Relaxed structures from a DFT study of interstitial H in amorphous In-Sn-Zn oxide (In:Sn:Zn = 4:1:1)

They can include metastable forms and reference structures, such as a clean host or a free molecule. Learned potentials proposed many of the starting structures, and made any amorphous part.

A periodic cell (HIn40O90Sn10Zn10, charge +1), relaxed in r2SCAN:
151
Lattice="12.5152 0 0 0 12.5152 0 0 0 12.5152" pbc="T T T"
In 0.036 12.104 0.006
In 3.227 3.316 0.062
Sn 6.791 9.407 0.217
O 6.782 7.338 0.265
Zn 4.837 6.43 0.467
Sn 9.436 11.245 0.588
O 7.587 2.069 0.732
In 3.287 10.936 0.733
O 5.066 2.69 0.801
O 4.882 9.535 0.796
In 6.128 0.586 0.917
O 1.605 7.465 0.85
In 12.163 3.001 0.969
Zn 9.439 4.816 0.991
In 10.553 8.479 0.958
O 10.643 0.292 1.09
O 7.412 11.296 1.141
O 10.135 3.078 1.198
O 3.459 5.234 1.163
O 1.358 11.463 1.416
In 1.252 5.444 1.519
O 1.737 3.285 1.562
O 7.517 4.93 1.572
O 4.332 12.451 1.679
O 9.461 6.794 1.769
In 6.416 3.323 2.287
Sn 7.385 6.803 2.293
O 7.096 8.852 2.345
O 5.274 6.836 2.448
O 9.774 10.114 2.372
O 11.897 4.959 2.553
O 11.918 8.248 2.595
O 2.931 9.725 2.657
In 1.496 8.22 2.92
In 4.919 8.976 2.905
O 12.255 2.102 2.966
In 10.812 0.6 3.152
O 6.303 1.386 3.174
In 4.044 5.303 3.308
In 7.783 10.655 3.284
O 2.004 6.266 3.446
In 1.815 2.412 3.492
In 10.812 6.561 3.464
In 1.561 11.292 3.489
O 8.845 12.477 3.455
In 4.59 0.249 3.744
O 3.695 3.214 3.756
O 5.632 10.9 3.848
O 2.513 0.505 4.03
O 6.001 4.356 4.047
In 11.19 9.784 4.127
O 12.032 11.708 4.086
O 8.017 6.539 4.195
In 7.921 1.501 4.42
In 11.483 3.575 4.375
O 0.897 9.541 4.546
O 10.395 8.094 4.86
O 4.725 8.297 4.881
O 1.016 3.715 4.987
O 10.763 1.496 5.115
O 8.813 3.26 5.103
O 11.052 5.421 5.136
O 7.745 9.833 5.208
Zn 1.697 5.589 5.367
In 7.476 4.901 5.495
O 3.771 5.393 5.489
O 4.749 1.113 5.705
In 4.49 3.337 5.718
In 8.541 7.966 5.683
In 5.324 10.069 5.872
O 3.326 11.062 5.894
O 2.239 7.561 6.198
O 8.141 0.701 6.329
O 10.425 10.604 6.258
In 11.854 12.267 6.291
O 0.912 1.061 6.391
Sn 4.365 7.053 6.515
In 1.948 9.642 6.452
In 2.883 0.504 6.644
O 6.38 3.359 6.659
O 6.333 6.379 6.678
Sn 9.725 2.114 6.768
Zn 6.191 0.714 6.948
O 8.966 6.157 6.911
In 8.401 11.052 6.874
In 0.774 3.077 7.042
O 11.191 3.486 6.988
O 2.966 2.712 7.149
O 6.312 11.322 7.127
In 11.123 5.7 7.229
O 0.836 5.331 7.279
O 4.894 8.727 7.493
O 0.445 10.788 7.473
O 12.023 7.67 7.705
O 8.118 8.754 7.733
Zn 11.364 9.476 7.65
O 10.687 0.641 7.808
Sn 1.479 7.142 8.089
O 8.625 2.698 8.283
O 3.407 6.408 8.265
Sn 7.563 6.807 8.278
H 5.446 11.112 8.376
O 2.219 9.07 8.578
Sn 6.645 3.227 8.663
O 2.739 0.223 8.782
O 5.854 1.23 8.806
O 4.848 3.94 9.032
O 8.416 11.566 8.99
O 0.885 2.937 9.219
O 7.642 4.965 9.217
O 4.805 10.962 9.151
In 3.069 2.838 9.257
O 11.065 5.121 9.425
O 10.542 10.04 9.417
In 1.541 10.977 9.45
O 6.001 7.051 9.597
In 4.836 8.89 9.586
In 10.387 12.28 9.675
In 8.496 9.485 9.837
In 9.485 3.697 9.955
In 4.308 5.702 10.023
O 1.072 6.707 10.042
O 8.739 7.36 9.97
Sn 4.21 0.064 10.239
In 7.377 0.459 10.172
In 0.523 4.708 10.345
O 12.428 12.178 10.312
Zn 12.479 1.697 10.379
O 7.44 2.601 10.516
O 10.498 1.986 10.63
Zn 10.413 6.483 10.702
O 6.576 9.561 10.74
O 2.692 4.436 10.782
Zn 11.586 9.373 10.852
O 3.618 1.841 10.978
O 3.74 7.644 11.092
O 0.981 9.623 11.06
In 7.382 6.129 11.174
O 2.98 11.337 11.217
O 5.831 12.482 11.439
Sn 1.771 7.891 11.467
O 9.04 12.408 11.457
O 9.188 5.096 11.577
O 5.609 5.076 11.662
O 11.404 7.676 11.76
Zn 6.377 3.245 11.957
O 0.506 1.584 12.224
O 0.102 4.749 12.335
O 8.813 9.433 12.255
Zn 9.436 1.751 12.487
O 11.225 10.439 12.508

A periodic cell (HIn40O90Sn10Zn10, charge +1), relaxed in HSE06:
151
Lattice="12.5152 0 0 0 12.5152 0 0 0 12.5152" pbc="T T T"
O 11.224 10.451 0.009
In 0.026 12.103 0.011
In 3.239 3.318 0.06
Sn 6.815 9.389 0.248
O 6.819 7.328 0.288
Zn 4.916 6.349 0.529
Sn 9.437 11.243 0.591
O 7.583 2.068 0.742
O 5.074 2.697 0.776
O 1.636 7.453 0.803
O 4.916 9.544 0.82
In 3.314 10.935 0.751
In 6.146 0.58 0.915
In 12.176 3.018 0.981
Zn 9.397 4.809 0.973
In 10.527 8.473 0.972
O 10.622 0.285 1.108
O 7.423 11.293 1.148
O 10.154 3.098 1.158
O 3.488 5.209 1.198
O 1.369 11.451 1.396
In 1.295 5.44 1.509
O 1.757 3.266 1.552
O 7.501 4.932 1.604
O 4.366 12.444 1.686
O 9.468 6.78 1.814
In 6.398 3.316 2.283
Sn 7.4 6.803 2.325
O 7.109 8.849 2.361
O 9.781 10.118 2.379
O 5.293 6.84 2.476
O 11.963 4.958 2.564
O 11.932 8.244 2.57
O 2.942 9.718 2.647
In 1.505 8.225 2.873
In 4.933 8.977 2.923
O 12.258 2.103 2.966
In 10.811 0.6 3.158
O 6.298 1.396 3.191
In 4.056 5.308 3.337
In 7.793 10.655 3.293
O 2.024 6.288 3.428
In 1.823 2.406 3.481
In 10.872 6.552 3.452
In 1.545 11.293 3.462
O 8.844 12.483 3.463
In 4.594 0.241 3.75
O 3.677 3.228 3.786
O 5.633 10.897 3.871
O 2.513 0.493 3.981
O 5.988 4.354 4.028
In 11.194 9.782 4.112
O 12.022 11.707 4.091
O 7.961 6.555 4.231
In 7.922 1.5 4.418
In 11.524 3.571 4.38
O 0.9 9.545 4.505
O 10.403 8.088 4.821
O 4.724 8.309 4.902
O 1.036 3.696 4.999
O 10.751 1.526 5.099
O 8.762 3.255 5.129
O 11.036 5.4 5.118
O 7.786 9.837 5.203
Zn 1.711 5.589 5.361
In 7.432 4.903 5.493
O 3.779 5.4 5.5
O 4.71 1.101 5.713
In 4.457 3.327 5.736
In 8.569 7.973 5.678
In 5.283 10.076 5.892
O 3.296 11.054 5.913
O 2.234 7.559 6.196
O 8.137 0.708 6.322
O 10.415 10.608 6.258
In 11.84 12.271 6.295
O 0.908 1.056 6.41
In 1.91 9.634 6.429
Sn 4.356 7.062 6.531
In 2.867 0.485 6.671
O 6.334 3.381 6.666
O 6.312 6.373 6.7
Sn 9.716 2.129 6.754
Zn 6.182 0.715 6.941
O 8.97 6.172 6.907
In 8.396 11.07 6.856
O 11.2 3.481 6.982
In 0.775 3.072 7.056
O 6.31 11.319 7.108
O 2.96 2.696 7.188
In 11.12 5.686 7.214
O 0.828 5.33 7.266
O 0.42 10.791 7.447
O 4.86 8.735 7.514
O 12.008 7.651 7.686
O 8.104 8.745 7.727
Zn 11.353 9.472 7.653
O 10.659 0.644 7.79
Sn 1.464 7.137 8.074
O 8.628 2.752 8.251
O 3.39 6.395 8.255
Sn 7.567 6.802 8.264
H 5.476 11.137 8.393
O 2.136 9.065 8.532
Sn 6.65 3.236 8.656
O 2.739 0.125 8.783
O 5.884 1.256 8.788
O 8.409 11.571 8.982
O 4.866 3.949 9.076
O 0.896 2.958 9.238
O 7.632 4.974 9.207
O 4.887 10.98 9.197
In 3.08 2.888 9.275
O 11.068 5.109 9.43
O 10.528 10.041 9.427
In 1.501 10.954 9.431
O 6.014 7.061 9.589
In 4.9 8.91 9.598
In 10.374 12.287 9.666
In 8.495 9.485 9.809
In 9.48 3.696 9.945
In 4.319 5.731 10.014
O 1.075 6.709 10.033
O 8.73 7.367 9.954
In 7.363 0.457 10.162
Sn 4.174 0.043 10.263
O 12.411 12.172 10.307
Zn 12.466 1.697 10.382
In 0.528 4.723 10.353
O 7.456 2.598 10.496
O 10.479 1.975 10.595
Zn 10.396 6.48 10.689
O 2.716 4.457 10.798
O 6.617 9.548 10.772
Zn 11.564 9.373 10.88
O 3.557 1.819 10.959
O 3.735 7.695 11.011
O 0.968 9.607 11.03
In 7.382 6.157 11.154
O 2.995 11.297 11.241
O 5.814 0.023 11.431
Sn 1.796 7.905 11.43
O 9.032 12.395 11.454
O 9.16 5.093 11.559
O 5.629 5.093 11.651
O 11.349 7.678 11.774
Zn 6.404 3.248 11.946
O 0.452 1.573 12.237
O 0.152 4.739 12.34
O 8.823 9.428 12.297
Zn 9.444 1.743 12.485

A periodic cell (In40O90Sn10Zn10), relaxed in r2SCAN:
150
Lattice="12.5152 0 0 0 12.5152 0 0 0 12.5152" pbc="T T T"
In 3.263 3.354 0.063
O 6.793 7.399 0.212
Sn 6.809 9.467 0.184
Zn 4.772 6.522 0.385
Sn 9.501 11.283 0.552
O 7.605 2.058 0.708
O 5.105 2.714 0.81
O 1.586 7.464 0.845
O 4.894 9.573 0.796
In 6.139 0.592 0.902
In 12.181 2.945 0.934
In 10.607 8.521 0.923
Zn 9.522 4.872 0.957
In 3.254 10.914 0.95
O 10.602 0.351 1.094
O 10.158 3.118 1.141
O 3.464 5.253 1.145
O 7.441 11.319 1.119
O 1.753 3.276 1.545
O 7.573 4.965 1.494
In 1.248 5.431 1.516
O 1.252 11.293 1.625
O 9.49 6.839 1.721
O 4.363 12.48 1.721
In 6.521 3.335 2.235
Sn 7.405 6.824 2.231
O 7.126 8.875 2.314
O 9.817 10.131 2.333
O 5.294 6.857 2.394
O 11.892 4.974 2.539
O 11.928 8.252 2.585
O 2.998 9.687 2.776
O 12.275 2.099 2.947
In 1.502 8.225 2.904
In 4.987 8.966 2.933
In 10.856 0.566 3.139
O 6.354 1.408 3.166
In 4.092 5.293 3.262
In 7.81 10.669 3.265
O 2.031 6.263 3.411
In 10.805 6.573 3.444
In 1.838 2.416 3.476
O 8.886 12.454 3.499
O 3.725 3.207 3.748
In 1.593 11.288 3.662
In 4.642 0.289 3.762
O 5.656 10.915 3.869
O 6.048 4.384 3.969
O 2.555 0.53 4.051
O 8.036 6.554 4.142
In 11.193 9.786 4.118
O 12.041 11.704 4.159
In 11.485 3.572 4.35
In 7.959 1.497 4.422
O 0.884 9.494 4.567
O 10.398 8.096 4.844
O 4.782 8.31 4.911
O 1.025 3.716 4.954
O 10.785 1.5 5.095
O 8.841 3.271 5.067
O 11.013 5.409 5.104
O 7.797 9.832 5.174
Zn 1.742 5.572 5.315
O 3.823 5.395 5.446
In 7.498 4.923 5.455
O 4.788 1.109 5.723
In 4.522 3.346 5.705
In 8.539 7.963 5.664
In 5.314 10.095 5.916
O 3.278 11.063 5.9
O 2.247 7.486 6.145
O 8.175 0.712 6.335
O 10.444 10.589 6.278
In 11.862 12.264 6.318
O 0.938 1.048 6.408
In 1.951 9.567 6.437
Sn 4.367 7.055 6.517
O 6.409 3.44 6.619
In 2.917 0.524 6.672
Sn 9.75 2.119 6.75
O 6.347 6.437 6.66
O 8.953 6.146 6.889
In 8.42 11.04 6.862
Zn 6.212 0.63 6.955
In 0.802 3.07 7.021
O 11.226 3.479 6.951
O 2.99 2.735 7.105
O 0.828 5.285 7.233
In 11.101 5.665 7.199
O 6.357 11.27 7.165
O 0.481 10.791 7.443
O 4.775 8.77 7.516
Zn 11.395 9.447 7.639
O 11.982 7.611 7.663
O 8.132 8.749 7.718
O 10.701 0.661 7.812
Sn 1.445 7.054 8.044
O 8.684 2.82 8.233
O 3.402 6.361 8.237
Sn 7.571 6.817 8.275
O 2.034 8.936 8.488
Sn 6.692 3.235 8.623
O 5.983 1.288 8.73
O 2.804 0.421 8.851
O 4.877 3.919 9.007
O 8.458 11.564 8.982
In 3.125 2.765 9.234
O 0.925 2.913 9.197
O 7.626 4.994 9.229
O 11.089 5.109 9.409
O 10.587 10.033 9.402
In 1.625 10.887 9.36
O 5.998 7.09 9.589
In 4.875 8.927 9.603
O 3.795 10.662 9.747
In 10.411 12.291 9.686
In 8.54 9.5 9.817
In 9.515 3.688 9.973
In 4.323 5.678 9.989
O 1.069 6.667 10.024
O 8.748 7.376 9.966
In 7.315 0.418 10.137
O 12.495 12.135 10.215
Zn 0.006 1.646 10.336
In 0.55 4.661 10.339
O 7.482 2.595 10.5
Sn 3.955 12.512 10.529
O 10.544 1.969 10.604
Zn 10.452 6.509 10.658
O 6.593 9.681 10.687
O 2.709 4.416 10.754
Zn 11.672 9.423 10.829
O 3.753 1.923 11.027
O 1.096 9.627 11.06
In 7.398 6.122 11.176
O 3.758 7.538 11.175
O 5.759 12.414 11.422
O 9.015 12.425 11.428
O 9.232 5.13 11.547
Sn 1.779 7.838 11.453
O 5.614 5.088 11.648
O 11.452 7.71 11.718
O 2.525 11.859 11.771
Zn 6.35 3.232 11.893
O 0.513 1.546 12.193
O 8.845 9.477 12.215
O 0.114 4.725 12.327
In 0.369 12.003 12.414
Zn 9.456 1.745 12.478
O 11.304 10.502 12.465

A periodic cell (In40O90Sn10Zn10), relaxed in HSE06:
150
Lattice="12.5152 0 0 0 12.5152 0 0 0 12.5152" pbc="T T T"
In 3.275 3.36 0.059
O 6.823 7.393 0.228
Sn 6.827 9.454 0.203
Zn 4.8 6.497 0.404
Sn 9.498 11.284 0.546
O 7.596 2.061 0.711
O 5.112 2.72 0.787
O 1.594 7.448 0.812
O 4.923 9.575 0.815
In 6.152 0.589 0.884
In 12.201 2.937 0.935
Zn 9.482 4.871 0.933
In 10.578 8.519 0.94
In 3.291 10.911 0.98
O 10.51 0.366 1.14
O 10.189 3.148 1.098
O 7.446 11.316 1.119
O 3.481 5.24 1.167
O 1.772 3.254 1.535
O 7.563 4.961 1.531
In 1.279 5.422 1.511
O 1.27 11.257 1.606
O 4.407 12.469 1.73
O 9.493 6.828 1.764
In 6.494 3.33 2.237
Sn 7.41 6.82 2.253
O 7.134 8.871 2.324
O 9.824 10.131 2.332
O 5.303 6.864 2.405
O 11.954 4.979 2.56
O 11.938 8.254 2.569
O 3.014 9.67 2.772
O 12.283 2.09 2.942
In 1.508 8.232 2.864
In 5.002 8.964 2.953
In 10.838 0.576 3.155
O 6.35 1.422 3.185
In 4.1 5.305 3.281
In 7.817 10.667 3.266
O 2.046 6.285 3.399
In 10.857 6.565 3.438
In 1.85 2.408 3.466
O 8.878 12.447 3.543
In 1.562 11.298 3.632
In 4.654 0.275 3.77
O 3.707 3.23 3.775
O 5.66 10.906 3.893
O 2.56 0.512 3.999
O 6.034 4.39 3.953
In 11.19 9.785 4.106
O 7.982 6.57 4.17
O 12.022 11.707 4.162
In 11.531 3.573 4.339
In 7.951 1.497 4.432
O 0.889 9.509 4.533
O 10.419 8.086 4.822
O 4.782 8.322 4.934
O 1.044 3.697 4.963
O 10.779 1.549 5.079
O 8.784 3.266 5.1
O 10.989 5.382 5.091
O 7.866 9.833 5.158
Zn 1.758 5.572 5.309
In 7.46 4.926 5.454
O 3.828 5.409 5.456
O 4.756 1.102 5.728
In 4.488 3.345 5.723
In 8.57 7.965 5.657
In 5.273 10.1 5.94
O 3.264 11.06 5.94
O 2.249 7.493 6.151
O 8.181 0.725 6.338
O 10.452 10.594 6.284
In 11.861 12.266 6.326
O 0.94 1.045 6.414
In 1.924 9.563 6.412
Sn 4.364 7.063 6.531
O 6.362 3.463 6.628
In 2.909 0.517 6.697
Sn 9.746 2.14 6.741
O 6.326 6.425 6.678
In 8.428 11.058 6.835
Zn 6.21 0.634 6.948
O 8.953 6.162 6.885
In 0.801 3.068 7.033
O 11.234 3.479 6.965
O 2.982 2.729 7.136
O 6.372 11.273 7.119
O 0.828 5.288 7.221
In 11.099 5.657 7.186
O 0.478 10.789 7.428
O 4.777 8.765 7.537
O 11.981 7.596 7.653
O 8.122 8.74 7.707
Zn 11.39 9.443 7.65
O 10.686 0.665 7.793
Sn 1.44 7.051 8.035
O 8.687 2.866 8.21
O 3.395 6.362 8.236
Sn 7.564 6.821 8.258
O 2.006 8.935 8.456
Sn 6.696 3.248 8.617
O 6.024 1.303 8.716
O 2.811 0.387 8.855
O 8.453 11.565 8.968
O 4.884 3.9 9.053
O 0.928 2.925 9.215
O 7.607 5.009 9.213
In 3.122 2.775 9.254
In 1.624 10.867 9.334
O 11.092 5.106 9.419
O 10.573 10.031 9.411
O 5.998 7.097 9.581
In 4.891 8.933 9.617
In 10.409 12.287 9.671
In 8.525 9.507 9.787
O 3.787 10.646 9.769
O 8.73 7.39 9.948
In 9.516 3.687 9.963
In 4.331 5.681 9.979
O 1.076 6.673 10.021
In 7.327 0.431 10.127
O 12.502 12.119 10.192
Zn 12.509 1.639 10.342
In 0.557 4.674 10.344
O 7.497 2.603 10.487
Sn 3.936 12.497 10.54
O 10.53 1.961 10.571
Zn 10.425 6.514 10.646
O 6.607 9.666 10.709
O 2.725 4.427 10.761
Zn 11.652 9.425 10.857
O 3.678 1.895 11.033
O 1.088 9.61 11.034
In 7.387 6.153 11.149
O 3.762 7.547 11.153
Sn 1.803 7.844 11.433
O 9.018 12.409 11.411
O 5.753 12.451 11.394
O 9.195 5.132 11.524
O 5.627 5.108 11.643
O 11.392 7.718 11.735
O 2.552 11.829 11.803
Zn 6.384 3.254 11.893
O 0.455 1.497 12.207
O 8.849 9.48 12.241
O 0.163 4.699 12.329
In 0.412 11.964 12.384
Zn 9.458 1.745 12.489
O 11.306 10.533 12.475

A periodic cell (HIn40O90Sn10Zn10, charge +1), relaxed in r2SCAN:
151
Lattice="12.5152 0 0 0 12.5152 0 0 0 12.5152" pbc="T T T"
In 3.307 3.307 0.035
O 6.741 7.441 0.226
Sn 6.805 9.507 0.201
Zn 9.227 1.643 0.251
Zn 4.816 6.545 0.403
Sn 9.518 11.299 0.558
O 5.12 2.695 0.797
O 1.693 7.515 0.788
O 4.896 9.603 0.815
In 6.083 0.607 0.949
O 7.554 2.095 0.933
In 12.171 2.896 0.87
In 10.578 8.527 0.938
Zn 9.545 4.763 1.009
In 3.264 10.919 0.985
O 7.445 11.364 1.122
O 10.46 0.428 1.218
O 3.579 5.21 1.161
In 1.484 5.459 1.318
O 1.737 3.268 1.491
O 7.556 4.913 1.542
O 1.251 11.303 1.626
O 9.383 6.971 1.694
O 4.312 0.005 1.772
Sn 7.395 6.819 2.21
In 6.394 3.358 2.341
O 7.106 8.893 2.336
O 9.835 10.169 2.334
O 5.292 6.848 2.439
O 10.771 4.616 2.596
O 11.855 8.13 2.599
In 1.424 8.212 2.849
O 2.963 9.65 2.772
O 12.185 2.135 2.861
In 4.971 8.972 2.943
In 10.847 0.531 3.232
O 6.31 1.429 3.266
In 4.041 5.326 3.344
O 1.879 6.191 3.304
In 7.786 10.689 3.276
In 1.79 2.43 3.452
In 10.528 6.538 3.506
O 8.858 12.443 3.616
O 3.704 3.211 3.727
In 1.605 11.266 3.669
In 4.602 0.297 3.816
O 5.614 10.927 3.867
O 2.499 0.551 4.09
O 6.02 4.379 4.079
O 8.121 6.491 4.118
In 11.177 9.742 4.132
O 12.055 11.669 4.18
In 11.302 3.583 4.427
In 7.936 1.518 4.493
O 0.851 9.451 4.526
O 0.926 3.676 4.895
O 10.257 8.12 4.856
O 4.735 8.324 4.913
O 10.774 1.481 5.139
O 8.896 3.297 5.106
O 11.615 5.659 5.084
Zn 1.189 5.696 5.193
O 7.697 9.864 5.198
In 7.508 4.916 5.498
O 3.86 5.4 5.454
In 4.546 3.365 5.702
In 8.392 7.979 5.662
O 4.78 1.114 5.771
In 5.318 10.111 5.918
O 3.247 11.055 5.869
O 2.176 7.421 6.112
O 10.421 10.578 6.28
In 11.873 12.237 6.309
O 8.152 0.764 6.414
In 1.955 9.506 6.38
O 0.912 1.058 6.509
Sn 4.359 7.04 6.495
O 6.428 6.526 6.611
In 2.893 0.529 6.66
O 6.453 3.44 6.678
Sn 9.753 2.112 6.835
O 11.196 3.54 6.819
O 9.013 6.12 6.859
In 8.409 11.065 6.873
Zn 6.184 0.65 7.031
In 0.827 3.11 6.978
O 3.012 2.753 7.083
In 11.12 5.696 7.228
O 6.341 11.287 7.206
O 0.798 5.253 7.329
O 0.497 10.732 7.381
O 4.765 8.761 7.491
Zn 11.381 9.422 7.612
O 11.997 7.608 7.718
O 8.134 8.755 7.715
O 10.694 0.6 7.778
Sn 1.467 7.021 8.048
O 3.427 6.343 8.229
Sn 7.635 6.813 8.274
O 8.781 2.812 8.393
O 2.086 8.899 8.464
Sn 6.783 3.26 8.685
O 2.795 0.413 8.846
O 6.04 1.329 8.811
O 8.477 11.567 9.02
O 4.953 3.947 9.05
In 3.2 2.828 9.189
O 1.025 2.978 9.161
O 7.673 5.022 9.259
In 1.684 10.84 9.264
O 10.608 10.021 9.396
O 11.103 5.068 9.523
O 6.039 7.109 9.562
In 4.924 8.945 9.568
In 10.482 12.216 9.639
O 3.826 10.668 9.731
In 8.543 9.514 9.815
O 8.792 7.415 9.942
In 4.356 5.707 9.998
O 1.099 6.671 10.043
Zn 0.427 1.446 10.084
O 0.085 12.051 10.115
In 7.369 0.44 10.188
O 10.848 1.867 10.192
In 9.562 3.684 10.254
In 0.561 4.665 10.378
Sn 3.985 12.513 10.51
O 7.567 2.629 10.633
Zn 10.465 6.54 10.703
O 6.601 9.7 10.7
O 2.728 4.454 10.807
Zn 11.691 9.427 10.834
O 3.695 1.916 10.985
O 1.121 9.676 11.04
O 3.815 7.573 11.142
H 10.991 1.871 11.155
In 7.394 6.222 11.169
O 9.102 0.025 11.447
Sn 1.851 7.905 11.389
O 5.777 12.458 11.45
O 9.183 5.305 11.642
O 5.642 5.13 11.66
O 11.473 7.752 11.748
O 2.594 11.879 11.799
Zn 6.441 3.348 11.996
O 0.4 1.49 12.053
O 8.843 9.526 12.209
In 0.469 11.948 12.339
O 0.127 4.789 12.417
O 11.316 10.586 12.432
O 10.3 3.155 12.483

A periodic cell (HIn40O90Sn10Zn10, charge +1), relaxed in HSE06:
151
Lattice="12.5152 0 0 0 12.5152 0 0 0 12.5152" pbc="T T T"
In 3.317 3.302 0.03
O 6.764 7.436 0.24
Sn 6.821 9.495 0.218
Zn 9.225 1.645 0.25
Zn 4.85 6.517 0.423
Sn 9.518 11.3 0.556
O 5.127 2.696 0.777
O 1.692 7.497 0.754
O 4.921 9.608 0.831
In 6.092 0.6 0.921
O 7.543 2.087 0.932
In 12.194 2.872 0.859
In 10.55 8.522 0.95
Zn 9.53 4.748 1.022
In 3.293 10.918 1.01
O 7.449 11.359 1.119
O 10.417 0.424 1.244
O 3.599 5.195 1.18
In 1.518 5.448 1.306
O 1.757 3.25 1.486
O 7.545 4.914 1.565
O 1.267 11.271 1.61
O 9.376 6.97 1.72
O 4.354 12.509 1.777
Sn 7.397 6.816 2.229
In 6.387 3.348 2.334
O 7.109 8.892 2.345
O 9.836 10.169 2.329
O 5.301 6.854 2.454
O 10.731 4.621 2.641
O 11.856 8.135 2.587
In 1.422 8.216 2.809
O 2.972 9.63 2.764
O 12.189 2.136 2.851
In 4.98 8.972 2.958
In 10.839 0.542 3.238
O 6.313 1.447 3.292
O 1.877 6.202 3.28
In 7.788 10.688 3.28
In 4.053 5.329 3.358
In 1.789 2.429 3.453
In 10.537 6.542 3.511
In 1.581 11.273 3.642
O 8.855 12.439 3.631
In 4.615 0.295 3.819
O 3.678 3.232 3.759
O 5.614 10.925 3.885
O 2.505 0.536 4.035
O 6.012 4.379 4.058
O 8.098 6.505 4.137
In 11.18 9.745 4.11
O 12.039 11.673 4.181
In 11.31 3.59 4.428
In 7.949 1.519 4.493
O 0.854 9.464 4.492
O 10.262 8.131 4.836
O 0.92 3.667 4.897
O 4.737 8.338 4.931
O 10.761 1.511 5.124
O 8.862 3.298 5.133
O 11.62 5.663 5.086
Zn 1.183 5.699 5.18
O 7.733 9.863 5.19
In 7.477 4.923 5.491
O 3.884 5.418 5.458
In 4.522 3.37 5.715
In 8.414 7.985 5.667
O 4.748 1.112 5.774
In 5.291 10.117 5.934
O 3.235 11.051 5.901
O 2.176 7.426 6.113
O 10.418 10.593 6.293
In 11.87 12.242 6.314
O 8.163 0.774 6.41
In 1.931 9.505 6.357
O 0.915 1.061 6.494
Sn 4.365 7.052 6.505
O 6.423 6.521 6.623
In 2.886 0.522 6.678
O 6.417 3.468 6.684
Sn 9.75 2.129 6.828
O 11.2 3.545 6.813
O 9.018 6.139 6.863
In 8.41 11.077 6.856
Zn 6.186 0.66 7.016
In 0.827 3.111 6.982
O 3.006 2.75 7.109
In 11.125 5.699 7.218
O 6.352 11.295 7.168
O 0.799 5.253 7.332
O 0.491 10.735 7.364
O 4.779 8.759 7.508
Zn 11.378 9.425 7.623
O 12.002 7.6 7.709
O 8.131 8.748 7.716
O 10.697 0.619 7.772
Sn 1.469 7.021 8.038
O 3.428 6.348 8.225
Sn 7.632 6.815 8.267
O 8.788 2.85 8.374
O 2.063 8.902 8.43
Sn 6.789 3.274 8.676
O 2.796 0.366 8.842
O 6.086 1.348 8.791
O 8.476 11.569 9.013
O 4.961 3.93 9.094
In 3.196 2.847 9.205
O 1.026 2.984 9.174
O 7.658 5.034 9.247
In 1.682 10.825 9.244
O 10.596 10.022 9.408
O 11.11 5.06 9.54
O 6.042 7.113 9.558
In 4.942 8.948 9.579
In 10.481 12.211 9.625
In 8.536 9.516 9.801
O 3.82 10.648 9.756
O 8.777 7.42 9.938
In 4.368 5.713 9.988
O 1.112 6.675 10.036
Zn 0.415 1.445 10.097
O 0.087 12.039 10.098
In 7.377 0.451 10.176
O 10.835 1.862 10.202
In 9.562 3.685 10.243
In 0.568 4.677 10.379
Sn 3.961 12.495 10.517
O 7.584 2.635 10.621
Zn 10.442 6.532 10.709
O 6.616 9.686 10.719
O 2.743 4.46 10.813
Zn 11.678 9.427 10.858
O 3.627 1.889 10.98
O 1.118 9.655 11.014
O 3.818 7.581 11.116
H 10.973 1.865 11.161
In 7.394 6.238 11.159
O 9.1 0.017 11.441
Sn 1.873 7.906 11.368
O 5.767 12.493 11.416
O 9.159 5.283 11.636
O 5.656 5.145 11.652
O 11.422 7.757 11.763
O 2.611 11.851 11.825
Zn 6.461 3.36 11.989
O 0.379 1.446 12.062
O 8.846 9.53 12.228
In 0.492 11.917 12.324
O 0.169 4.76 12.42
O 11.317 10.609 12.437
O 10.317 3.151 12.507
